First-principles data

DFT (r2SCAN) run on La2Fe2In (space group P4/mbm), substitutional Ag on the In site, 1/6 substitution finished: density of states within about 0.4 eV of the Fermi level = 0.753 states/eV per atom, spin polarisation near the Fermi level = -18.37 %, net spin moment of the cell = 23.15 μB, largest spin moment on one atom = 2.645 μB
N12 run on Heusler NbRu2Al, substitutional Cd on the Ru site, 1/16 substitution finished: density of states within about 0.4 eV of the Fermi level = 0.223 states/eV per atom
r2SCAN+D3(BJ)-ATM run on VRuRhZn (space group F-43m) finished: density of states within about 0.4 eV of the Fermi level = 0.470 states/eV per atom
DFT (PBEsol) run on anti-CdI2-type dititanium monoxide, substitutional N on the O site, 11.1% N-doped (remark: doubtful: the average over energy may be far from the value at the Fermi level itself, and can even change the other way) finished: density of states within about 0.4 eV of the Fermi level = 0.460 states/eV per atom
DFT (r2SCAN) run on RuCuO4 (space group Pnc2), substitutional Sn on the Ru site, 1/4 substitution (remark: doubtful: a missing or small moment may come from starting with too little spin, or none) finished: density of states within about 0.4 eV of the Fermi level = 0.554 states/eV per atom
AM05 run on PtCu3Zn4 (space group Pmma), Ga substituting for Zn (site 2 of 2), 1 in 16 finished: density of states within about 0.4 eV of the Fermi level = 0.290 states/eV per atom
optPBE-vdW run on MnFe2Si (space group Fm-3m) finished: density of states within about 0.4 eV of the Fermi level = 0.816 states/eV per atom, spin polarisation near the Fermi level = 85.97 %, largest spin moment on one atom = 2.436 μB
r2SCAN+rVV10 run on Ge2C (space group I4_1/amd) finished: density of states within about 0.4 eV of the Fermi level = 0.122 states/eV per atom
MS0 run on YAg7Al5 (space group C2), neutral Ag-on-Al antisite defect (site 2 of 3), supercell of 26 atoms finished: density of states within about 0.4 eV of the Fermi level = 0.315 states/eV per atom
HSE12s run on Ti4MoRh11 (space group P4/mmm), pair arrangement: intermediate finished: density of states within about 0.4 eV of the Fermi level = 0.635 states/eV per atom
HISS run on ordered Ta0.4375Nb0.5625 (space group Pm-3m) finished: density of states within about 0.4 eV of the Fermi level = 1.128 states/eV per atom
DFT-LDA run on FeCo2Ni (space group R3m), substitutional Ga on the Ni site, 25% Ga-doped finished: density of states within about 0.4 eV of the Fermi level = 1.300 states/eV per atom, spin polarisation near the Fermi level = -24.41 %, net spin moment of the cell = 21.37 μB, largest spin moment on one atom = 1.936 μB
HISS run on Pt2Sn3 (space group P6_3/mmc) finished: density of states within about 0.4 eV of the Fermi level = 0.236 states/eV per atom
hybrid DFT (HSE06) run on A15 Mo3Ir, substitutional Zn on the Ir site, 1/8 substitution finished: density of states within about 0.4 eV of the Fermi level = 0.824 states/eV per atom
r2SCAN+rVV10 run on TaNbCo3Al3 (space group P4mm), neutral Ta-on-Nb antisite defect, supercell of 32 atoms finished: density of states within about 0.4 eV of the Fermi level = 0.601 states/eV per atom, spin polarisation near the Fermi level = -7.56 %, net spin moment of the cell = 13.92 μB, largest spin moment on one atom = 1.435 μB
hybrid DFT (HSE06) run on RuCoCu2 (space group P4/mmm), substitutional Pd on the Ru site, 1/9 substitution finished: density of states within about 0.4 eV of the Fermi level = 0.444 states/eV per atom, spin polarisation near the Fermi level = -16.62 %, largest spin moment on one atom = 2.270 μB
hybrid DFT (HSE06) run on Ca3Mg3In8 (space group C2/m) finished: density of states within about 0.4 eV of the Fermi level = 0.297 states/eV per atom
DFT (PBEsol) run on cubic BaFeO3 (space group Pm-3m), Lu substituting for Ba, 1 in 8 finished: density of states within about 0.4 eV of the Fermi level = 0.267 states/eV per atom, net spin moment of the cell = 28.14 μB, largest spin moment on one atom = 2.811 μB
DFT (PBEsol) run on Y2Au2Sn (space group P42/mnm) finished: density of states within about 0.4 eV of the Fermi level = 0.467 states/eV per atom
hybrid DFT (HSE06) run on CoPdO3 (space group R-3), neutral Co-on-Pd antisite, 40-atom cell (remark: doubtful: the cells may be in different spin or electronic states, so their differences needn't come from the stated change) finished: density of states within about 0.4 eV of the Fermi level = 0.179 states/eV per atom, net spin moment of the cell = 9 μB
OFR2 run on Y3Zn2Ga (space group P4/mmm), neutral Y-on-Zn antisite defect, supercell of 24 atoms finished: density of states within about 0.4 eV of the Fermi level = 0.920 states/eV per atom
optB86b-vdW run on Ti3TaIn2C2 (space group P3m1), substitutional W on the Ta site, 1/4 substitution finished: density of states within about 0.4 eV of the Fermi level = 0.374 states/eV per atom
DFT (PBEsol) run on SrZnF5 (space group C2/c), substitutional K on the Sr site, 1/4 substitution (remark: doubtful: the average over energy may be far from the value at the Fermi level itself, and can even change the other way) finished: density of states within about 0.4 eV of the Fermi level = 0.998 states/eV per atom
DFT (PBEsol) run on Sr3Ga8 (space group P-1) finished: density of states within about 0.4 eV of the Fermi level = 0.396 states/eV per atom